{"formula": "fluorinated monoclinic HfO2(-111), with 18.3 F per nm²", "case": "C atom (bonded to 2 H, O and C; C-O 1.47 Å, C-C 1.50 Å; one of 3 alike) of intact adsorbed Si(OEt)4, coverage 0.76 per nm²", "xc": "HSE06 ΔSCF on r2SCAN+rVV10 geometries", "remark": "its lab check passed, but had no case like this; the surface is metastable, as it has a lower form; a bond of the surface opens", "C 1s BE (vs. E_vac of the adsorbate-free surface, one-point calibration to experiment) [eV]": 293.61}
{"formula": "pristine hexagonal La2O3(0001)", "case": "C atom (in C3H9Si; bonded to 3 H and Si; one of 3 alike) of reacted SiMe3Cl (split into C3H9Si (on O) and Cl (on La)), θ = 0.83 nm⁻²", "xc": "r2SCAN ΔSCF on r2SCAN+rVV10 geometries", "remark": "its lab check passed, but had no case like this; other products may be lower; a little less sure, as it converged slowly", "C 1s BE (vs. E_vac of the adsorbate-free surface, one-point calibration to experiment) [eV]": 288.98}
{"formula": "bare Ge(100), with buckled dimers (p(2×2))", "case": "C atom (bonded to 3 H and N; one of 6 alike) of intact adsorbed HfCp(NMe2)3, coverage 0.78 per nm²", "xc": "r2SCAN ΔSCF on r2SCAN+rVV10 geometries", "remark": "its lab check passed, but had no case like this; partly dissociated, with a bond stretched by over 18%", "C 1s BE (vs. E_vac of the adsorbate-free surface, one-point calibration to experiment) [eV]": 290.52}
{"formula": "SiO2 (amorphous, dried, strained and exposed Si, free OH: 1.4/nm²)", "case": "C atom (bonded to 3 H and C; 3.6 Å above the adsorbate-free surface's top heavy atom) of intact adsorbed AlEt3, θ = 0.69 nm⁻²", "xc": "r2SCAN ΔSCF on r2SCAN+rVV10 geometries", "remark": "its lab check passed, but had no case like this; one small patch, and a learned potential made the glass; the surface is metastable, as it has a lower form; at best metastable, as a reacted form is lower", "C 1s BE (vs. E_vac of the adsorbate-free surface, one-point calibration to experiment) [eV]": 289.53}
{"formula": "bare β-Si3N4(0001)", "case": "C atom (in C3H7O; bonded to H, O and 2 C) of reacted iPrOH (split into C3H7O (on Si) and H (on N)), coverage 0.67 per nm²", "xc": "r2SCAN ΔSCF on r2SCAN+rVV10 geometries", "remark": "its lab check passed, but had no case like this; the surface is metastable, as it has a lower form; other products may be lower", "C 1s BE (vs. E_vac of the adsorbate-free surface, one-point calibration to experiment) [eV]": 291.55}
{"formula": "clean TiN(100)", "case": "C atom (in C2H6In; bonded to 3 H and In; one of 2 alike) of the adsorbed product of the step InMe3 → InMe2* + Me*, θ = 0.86 nm⁻²", "xc": "r2SCAN ΔSCF on r2SCAN+rVV10 geometries", "remark": "its lab check passed, but had no case like this; the product may have lower forms", "C 1s binding energy (referenced to the Fermi level, calibrated to one measured line) [eV]": 283.76}
{"formula": "hydroxylated (001) face of anatase-phase TiO2 bearing 4.7 terminal OH groups per square nanometer", "case": "C atom (bonded to 3 H and In; one of 3 alike) of intact adsorbed InMe3, θ = 0.78 nm⁻²", "xc": "PBEsol ΔSCF on r2SCAN+rVV10 geometries", "remark": "its lab check passed, but had no case like this; the real surface's full reconstruction is left out", "C 1s BE (vs. E_vac of the adsorbate-free surface, one-point calibration to experiment) [eV]": 288.62}
{"formula": "chlorine-passivated Si0.5Ge0.5(100)-2×1 surface (one Cl on each dimer atom)", "case": "C atom (bonded to H and 2 C; one of 3 alike) of intact adsorbed pyridine, θ = 0.82 nm⁻²", "xc": "r2SCAN ΔSCF on r2SCAN+rVV10 geometries", "remark": "one random arrangement of the alloy; a bond of the surface opens; less sure, as electrons probably drifted into a level that the hole pulls down", "C 1s BE (vs. E_vac of the adsorbate-free surface, one-point calibration to experiment) [eV]": 291.33}
{"formula": "bare a-Al2O3", "case": "C atom (bonded to 3 H and In; one of 2 alike) of intact adsorbed InMe3, θ = 0.90 nm⁻²", "xc": "r2SCAN ΔSCF on r2SCAN+rVV10 geometries", "remark": "its lab check passed, but had no case like this; one small patch, and a learned potential made the glass; partly dissociated, with a bond stretched by over 18%; at best metastable, as a reacted form is lower", "C 1s BE (vs. E_vac of the adsorbate-free surface, one-point calibration to experiment) [eV]": 289.57}
{"formula": "(2×2) phase of fcc-site O on Ir(111) at 1/4 ML coverage", "case": "C atom (bonded to O and Co; one of 4 alike) of intact adsorbed dicobalt hexacarbonyl tert-butylacetylene, θ = 0.98 nm⁻²", "xc": "r2SCAN ΔSCF on r2SCAN+rVV10 geometries", "remark": "its lab check passed, but had no case like this; at best metastable, as a reacted form is lower; a charge-transfer final state, so the main line may lie higher", "C 1s binding energy (referenced to the Fermi level, calibrated to one measured line) [eV]": 286.44}
{"formula": "O(2×2)/Ru(0001) surface with hcp-site O at 1/4 ML coverage", "case": "C atom (bonded to 2 H and 2 C) of intact adsorbed CpH, θ = 0.99 nm⁻²", "xc": "PBEsol ΔSCF on r2SCAN+rVV10 geometries", "remark": "its lab check passed, but had no case like this; a bond of the surface opens", "C 1s binding energy (referenced to the Fermi level, calibrated to one measured line) [eV]": 284.32}
{"formula": "hydroxylated monoclinic ZrO2(-111), with 4.5 bridging OH per nm²", "case": "C atom (bonded to 2 H and 2 C; one of 2 alike) of intact adsorbed butanal, coverage 0.75 per nm²", "xc": "r2SCAN ΔSCF on r2SCAN+rVV10 geometries", "remark": "its lab check passed, but had no case like this; a bond of the surface opens", "C 1s BE (vs. E_vac of the adsorbate-free surface, one-point calibration to experiment) [eV]": 289.68}
{"formula": "clean diamond(100) in the symmetric-dimer (2×1) structure", "case": "C atom (in C5H7O2; bonded to 3 H and C; one of 2 alike) of reacted acetylacetone (enol) (split into C5H7O2 (on C) and H (on C)), θ = 0.99 nm⁻²", "xc": "HSE06 ΔSCF on r2SCAN+rVV10 geometries", "remark": "other products may be lower", "C 1s BE (vs. E_vac of the adsorbate-free surface, one-point calibration to experiment) [eV]": 290.11, "C 1s chemical shift referenced to the substrate's own C 1s line [eV]": -0.89}
{"formula": "uncovered (111) face of copper", "case": "C atom (bonded to 3 H and C; C-C 1.52 Å; one of 2 alike) of intact adsorbed Ti(OiPr)4, θ = 0.67 nm⁻²", "xc": "r2SCAN ΔSCF on r2SCAN+rVV10 geometries", "remark": "its lab check passed, but had no case like this; the hole is probably overscreened in this small cell; a charge-transfer final state, so the main line may lie higher", "C 1s binding energy (referenced to the Fermi level, calibrated to one measured line) [eV]": 286.48}
{"formula": "uncovered (110) face of molybdenum", "case": "C atom (bonded to 3 H and C; C-C 1.52 Å) of intact adsorbed Hf(OEt)4, θ = 0.65 nm⁻²", "xc": "r2SCAN ΔSCF on r2SCAN+rVV10 geometries", "remark": "its lab check passed, but had no case like this; a charge-transfer final state, so the main line may lie higher", "C 1s binding energy (referenced to the Fermi level, calibrated to one measured line) [eV]": 284.87}
{"formula": "hydroxylated (010) surface of β-Ga2O3 with OH densities of 5.8 nm⁻² (terminal) and 5.8 nm⁻² (bridging)", "case": "C atom (in C6H18N3Zr; bonded to 3 H and N; one of 6 alike) of the adsorbed product of the step O-H* + Zr(NMe2)4 → O-Zr(NMe2)3* + HNMe2, θ = 0.73 nm⁻²", "xc": "r2SCAN ΔSCF on r2SCAN+rVV10 geometries", "remark": "its lab check passed, but had no case like this; the product may have lower forms", "C 1s BE (vs. E_vac of the adsorbate-free surface, one-point calibration to experiment) [eV]": 290.15}
{"formula": "uncovered (111) face of platinum", "case": "C atom (bonded to 2 H and C, and to Pt of the surface; one of 2 alike) of intact adsorbed C2H4, θ = 0.94 nm⁻²", "xc": "r2SCAN ΔSCF on r2SCAN+rVV10 geometries", "C 1s binding energy (referenced to the Fermi level, calibrated to one measured line) [eV]": 283.30}
{"formula": "(0001)-oriented 4H-SiC with a single OH attached to every outermost silicon atom", "case": "C atom (bonded to 3 H and Al; one of 3 alike) of intact adsorbed AlMe3, θ = 1.02 nm⁻²", "xc": "PBEsol ΔSCF on r2SCAN+rVV10 geometries", "remark": "its lab check passed, but had no case like this; an idealized termination", "C 1s BE (vs. E_vac of the adsorbate-free surface, one-point calibration to experiment) [eV]": 287.69, "C 1s chemical shift referenced to the substrate's own C 1s line [eV]": -0.17}
{"formula": "bare Ta(110)", "case": "C atom (bonded to 2 H, C and S) of intact adsorbed EtSH, coverage 0.81 per nm²", "xc": "r2SCAN ΔSCF on r2SCAN+rVV10 geometries", "remark": "its lab check passed, but had no case like this; at best metastable, as a reacted form is lower", "C 1s binding energy (referenced to the Fermi level, calibrated to one measured line) [eV]": 284.89}
{"formula": "Si(100)-(2×1) slab with one OH at the same end of every dimer in a row and one H at the opposite end", "case": "C atom (in a molecule with no bond to the surface; bonded to 2 O and C) of intact adsorbed EtCOOH, θ = 0.85 nm⁻²", "xc": "PBEsol ΔSCF on r2SCAN+rVV10 geometries", "remark": "the surface is metastable, as it has a lower form; at best metastable, as a reacted form is lower; less sure, as electrons probably drifted into a level that the hole pulls down", "C 1s BE (vs. E_vac of the adsorbate-free surface, one-point calibration to experiment) [eV]": 293.34}
{"formula": "hydroxylated wurtzite ZnO(10-10) with 3.0 on-top OH, 3.0 μ-OH and 3.0 H2O per square nanometre", "case": "C atom (in C9H24HfN3; bonded to 2 H, N and C; one of 3 alike) of the adsorbed product of the step O-H* + Hf(NEtMe)4 → O-Hf(NEtMe)3* + HNEtMe, θ = 0.75 nm⁻²", "xc": "HSE06 ΔSCF on r2SCAN+rVV10 geometries", "remark": "its lab check passed, but had no case like this; the product may have lower forms", "C 1s BE (vs. E_vac of the adsorbate-free surface, one-point calibration to experiment) [eV]": 290.16}
{"formula": "uncovered (110) face of tungsten", "case": "C atom (bonded to 3 H and N; one of 6 alike) of intact adsorbed ZrCp(NMe2)3, θ = 0.88 nm⁻²", "xc": "PBEsol ΔSCF on r2SCAN+rVV10 geometries", "remark": "its lab check passed, but had no case like this; partly dissociated, with a bond stretched by over 18%", "C 1s binding energy (referenced to the Fermi level, calibrated to one measured line) [eV]": 285.49}